Calculated properties

Calculations on an O vacancy with 2 N in place of 2 O beside it near the interface of orthorhombic Hf0.5Zr0.5O2(100) on amorphous SiO2 (in orthorhombic Hf₀.₅Zr₀.₅O₂, 0.3 Å from interface 1) with TASK (remark: one site in one model; a metastable level in HSE06; the defect moves or rebonds away from this site; includes a wider rearrangement of the stack; the same calculation in HSE06 missed its lab check) yield a trap energy above the o-Hf₀.₅Zr₀.₅O₂ valence band maximum, +2/+1 transition of 1.08 eV and a trap energy above the o-Hf₀.₅Zr₀.₅O₂ valence band maximum, +1/0 transition of 0.93 eV.